DFT results

Task: estimate the r2SCAN-D4//PBE0-D3(BJ) result for the gas-phase reaction Cr(CO)5(NCMe) → Cr(CO)5 + MeCN (NCMe: acetonitrile) (remark: this method missed its lab check).
Answer: BDE_298 133.3 kJ mol⁻¹

Task: estimate the transition-state theory on optB88-vdW//r2SCAN+rVV10 result for the reaction Mo(CO)6 → MoC6O6(NH2)* (in which the surface's Si-N bond parts, with what it took from the surface in brackets) at a full inhibitor layer of CF3COOH (bound by CF3COOH + NH2* → C2O2F3* + NH3; 3.4 per nm²), less one molecule per cell, on amorphous Si3N4 with 4.3 NH2 and 4.3 NH per nm² (1.16 nm² cell, gas at 10 Pa) (remark: not checked against measurements; its edge-sharing tetrahedra may be unusually reactive; one patch of a glass that a learned potential made; the slab has a lower form; with estimated vibrations).
Answer: lg(r_net / s⁻¹) per site, competing pathways excluded, T = 150 °C -18.0, lg(r_net / s⁻¹) per site, competing pathways excluded, T = 250 °C -14.6 and lg(r_net / s⁻¹) per site, competing pathways excluded, T = 350 °C -12.3

Q: What does r2SCAN give for Hf0.5Zr0.5O2 (Pca2₁) doped with Ti at 6.25% of the cation sublattice ((001) film, equibiaxial strain -1%, one SQS realization, cell contents Hf15Zr15Ti2O64) (remark: not checked against measurements)?
A: The theoretical band-gap energy (counting any defect levels) is 3.41 eV.

Q: What does transition-state theory on HSE06-D3(BJ)//r2SCAN+rVV10 give for the etch step (*Si)2SiCl2 + Cl(g) → (*Si)SiCl3 + *Si• (Cl• breaking the Si-Si back bond; once the site has reacted with 1 Cl2) on Si(100)-(2×1), with one Cl on each dimer atom (1.18 nm² cell) (remark: this method missed its lab check on barriers; includes the strain of a crowded layer; semilocal DFT tends to lower or remove radicals' barriers; the path was followed in a higher electronic state; the saddle may be that of another motion)?
A: The base-10 logarithm of the forward rate constant in s⁻¹ at 25 °C, with the adsorbed state as the initial state is 9.7, the base-10 logarithm of the forward rate constant in s⁻¹ at 250 °C, with the adsorbed state as the initial state is 10.8 and the base-10 logarithm of the forward rate constant in s⁻¹ at 600 °C, with the adsorbed state as the initial state is 11.3.

Task: estimate the PBE0-D3(BJ) result for the gas-phase reaction W(NtBu)2(OiPr)2 → W(NtBu)2(OH)(OiPr) + propene (remark: not checked against measurements).
Answer: ΔH‡ (298 K), one step 240.8 kJ mol⁻¹ and activation entropy ΔS‡ at T = 298 K and p = 1 bar for a single step 10 J/(mol K)

Q: What does B2GP-PLYP-D3(BJ)//ωB97X-D3(BJ) give for the gas-phase dissociative electron attachment e⁻ + AsMe2(iPr) → AsMe2⁻ + iPr (remark: not checked against measurements)?
A: The thermochemical threshold at 0 K is 1.90 eV.

Task: estimate the DD-r2SCAN + one-dimensional multiphonon theory with HSE06 coupling result for Li on Zn's site next to a vacancy of In in InGaZnO4 (P2/m) (with its cations ordered, on the In site with 6 O neighbours at a mean 2.19 Å, net spin 2 μB at charge 0 and 1 μB at charge -1) (remark: the same atoms are lower as another defect; from an extrapolated curve; such values missed their lab check badly, and real capture can be far faster).
Answer: direct non-radiative multiphonon capture cross-section for electrons at 300 K, defect initially in charge state 0 2.8e-18 cm²

Task: estimate the HSE06-D3(BJ)//r2SCAN+rVV10 result for the reaction O-ZnEt* + O3 → O-Zn(CH2CH2-OOOH)* (oxidant's insertion; following O-H* + ZnEt2 → O-ZnEt* + C2H6; the grafted Zn is bonded to one O and one OH of the surface) on hydroxylated wurtzite ZnO(0001) surface with a bridging OH density of 5.6 nm⁻² (1.08 nm² supercell) (remark: not checked against measurements; the polar slab has an unscreened field).
Answer: reaction energy ΔE, separated reactants → product -2.37 eV and ΔE_rxn from the separated reactants to the product, at the most favourable site found -2.87 eV

Q: What does transition-state theory on r2SCAN+rVV10 give for RuO4 adsorbed on a full inhibitor layer of HCOOH (bound by HCOOH → CHO2* + ½ H2; 7.6 per nm²), less one molecule per cell, on bare Ru(0001) (1.57 nm² cell) (remark: not checked against measurements; the inhibitors move aside, over an unknown barrier; with estimated vibrations)?
A: The activation energy for molecular desorption from the Arrhenius equation at 250 °C is 2.59 eV, the log₁₀ of the Arrhenius prefactor for desorption of the intact molecule, in s⁻¹, at 250 °C is 17.7, the log10 of the molecular desorption rate constant in s⁻¹ at 150 °C is -13.2, the log10 of the molecular desorption rate constant in s⁻¹ at 250 °C is -7.2 and the log10 of the molecular desorption rate constant in s⁻¹ at 350 °C is -3.2.

Q: What does r2SCAN-D4//ωB97X-D3(BJ) give for the gas-phase dissociative ionization e⁻ + BF3(NHMe2) → BF2(NHMe2)⁺ + F + 2 e⁻ (remark: not checked against measurements)?
A: The thermochemical threshold at 0 K is 12.29 eV.

Q: What does HISS give for nitrogen incorporated in place of oxygen in an amorphous In-Ga-O network (In-to-Ga ratio of 1 to 1) (site: O, original bonds: O–Ga 1.88 Å, O–Ga 1.93 Å, O–In 2.17 Å) (remark: a learned potential made the glass; not checked against measurements, and a related check on crystals missed; one site in one model)?
A: The charge-state transition level (1+/1-) under the CBM is 0.97 eV and the charge-state transition level (1+/1-) referenced to the VBM is 2.82 eV.

Q: What does optB88-vdW//rev-vdW-DF2 give for PtI4 (Pbca) (remark: not checked against measurements)?
A: The ΔH_f (from solid Pt and I₂ gas) is -0.50 eV atom⁻¹.

Task: estimate the LAK on r2SCAN geometries result for an In atom (neighbours O at 2.12, 2.12, 2.18 and 2.30 Å; nearest metal Zn at 3.00 Å; 2.17 Å from the defect) with the most spin in its sphere at an O vacancy (charge +1; the missing O was bonded to 1 In and 3 Zn; nearest metals In at 2.2 Å, Zn at 2.4 Å, Zn at 2.5 Å, Zn at 2.6 Å and Zn at 3.3 Å) in amorphous InZnO_x (In/Zn = 1/2) (remark: a learned potential made the glass; the structure isn't a minimum in HSE06; it may ionize in a larger cell; this form is never the stable one in HSE06).
Answer: s-orbital spin population in the atom's PAW sphere 0.125 electrons, p spin population ρ_p inside the atom's PAW sphere 0.083 electrons and local d spin magnetization in the PAW sphere -0.001 electrons

Q: What does r2SCAN+rVV10 give for 1,3-dimethylimidazol-2-ylidene adsorbed on bare Cu(111) (molecularly adsorbed at 1.14 per nm²)?
A: The surface deformation energy is 0.24 eV, the adsorbate preparation energy is 0.13 eV, the adsorbate-surface interaction energy E_int at the adsorbed geometry is -2.14 eV and the nonlocal vdW term of the adsorption energy is -0.49 eV.

Q: What does HSE06 ΔSCF on r2SCAN geometries give for Zn on In's site next to a vacancy of O in bixbyite In2O3 (Ia-3) (charge +1, on the In site with 6 O at 2.13 to 2.23 Å, atom: Zn with 5 O at 2.01 to 2.17 Å, part of the defect) (remark: such values missed their lab check, which had only other elements)?
A: The Zn 2p XPS chemical shift vs. Zn on the In site (q = -1) is 1.01 eV.

Task: estimate the r2SCAN ΔSCF on r2SCAN+rVV10 geometries result for an N atom (in C2H6N; bonded to 2 C, and to 2 Mo of the surface) of the adsorbed product of the step SiMe3(NMe2) → SiMe3* + NMe2* on clean Mo(110) (adsorbate coverage of 0.89 per nm²) (remark: its lab check passed, but had no case like this; the product may have lower forms).
Answer: E_B(N 1s) (E_F = 0, calibrated to one experimental line) 398.44 eV

Q: What does HSE06 give for a-Al2O3/a-InGa3Zn2O8 interface with a nearby oxygen vacancy (site with 2 Ga and 1 Zn neighbors in amorphous InGa3Zn2O8, 3.9 Å away from interface 2) (remark: one site in one model; one charge is only metastable; the glass itself may hold the carrier; a lower structure may be missing; this method missed its lab check)?
A: The +2/+1 trap level above the valence band edge of amorphous InGa3Zn2O8 is 3.28 eV, the trap depth below the conduction band of amorphous InGa3Zn2O8, +2/+1 transition is -0.42 eV, the +2/+1 trap level above the valence band edge of amorphous Al2O3 is 2.88 eV and the trap depth below the conduction band of amorphous Al2O3, +2/+1 transition is 2.56 eV.

Task: estimate the HSE06 on r2SCAN+rVV10 geometries result for titanium-doped HfO2, antipolar orthorhombic phase (Pbca), dopant concentration 12.5% of cation sites (stress-free, Hf28Ti4O64 SQS supercell, one configuration) (remark: not checked against measurements).
Answer: HOMO offset relative to the polar orthorhombic Pca2_1 phase, with levels aligned at the anions -0.11 eV and ΔE_CBM vs polar Pca21 phase (anion alignment) -0.08 eV

Q: What does r2SCAN+rVV10 give for Y-doped monoclinic HfO2 (P21/c) with 6.25% of cation sites doped, charge-compensating O vacancies on 1.56% of O sites and uncompensated O vacancies on a further 3.12% (stress-free, Hf30Y2O61 SQS supercell, one configuration)?
A: The effective coordination number of Y is 6.3, the mean bond length at Y sites is 2.239 Å, the effective coordination number of Hf is 6.4, the mean bond length at Hf sites is 2.120 Å, the effective coordination number of O is 3.4 and the mean bond length at O sites is 2.127 Å.

Q: What does r2SCAN+rVV10//rev-vdW-DF2 give for the reaction cyclo[CH2CH2CHCHCH]* → CpH* + H* on Al-terminated θ-CuAl2(001) (remark: the same calculation in rev-vdW-DF2 missed its lab check)?
A: The forward barrier E_a,fwd, referenced to the adsorbed reactant is 1.14 eV.

Task: estimate the r2SCAN result for Sc substituting for Al at the Σ3 (112)[1-10] symmetric tilt grain boundary in L12 Al3Sc (one antisite atom per 1.64 nm²) (remark: not checked against measurements; the host has moments that may be an artifact; the cut leaves faces that lie above the crystal's plain ones).
Answer: change in interfacial cohesion per antisite atom from the Rice-Wang thermodynamic model (negative = embrittling), antisite atom relaxed to its most stable site on either fracture surface -0.05 eV, ΔW_sep/A, antisite atom at its most stable site on either fracture surface 0.00 J m⁻² and ΔE_seg (free surface) for an antisite atom moving from a bulk Al3Sc substitutional site to its lowest-energy site on either fracture surface, negative if bound -1.94 eV

Q: What does PBEsol + Boltzmann transport with a constant mean free path give for C1 Ti2 (Fd-3m) (after r2SCAN structural relaxation) (remark: the same calculation in r2SCAN missed its lab check)?
A: The n_H(295 K) from the magnitude of the mean Hall coefficient is 1.73 ×10²² cm⁻³ and the μ_H/λ at 295 K (mean free path λ in nm) is 1.60 cm2/V·s.

Task: estimate the r2SCAN ΔSCF on r2SCAN+rVV10 geometries result for a surface Ir atom (bonded to 9 Ir, and to O of the adsorbate; 0.1 Å above the adsorbate-free surface's top heavy atom; one of 6 alike) beside reacted O3 (split into O2 (on Ir) and O (on Ir)) on bare Ir(111) (coverage 0.98 per nm²) (remark: other products may be lower).
Answer: E_B(Ir 4f7/2) (E_F = 0, calibrated to one experimental line) 60.58 eV, Ir 4f7/2 relative binding energy (substrate line set to zero) -0.23 eV, Ir 4f7/2 BE shift from the substrate line (initial-state part only) -0.23 eV and final-state (screening) contribution to the Ir 4f7/2 binding energy shift from the substrate line 0.00 eV

Q: What does r2SCAN+rVV10//rev-vdW-DF2 give for the reaction CH3N(CH)CH* → CH3NCH* + CH* on Ni(111) (remark: not checked against measurements)?
A: The ΔE of reaction with adsorbates at infinite separation is -0.53 eV.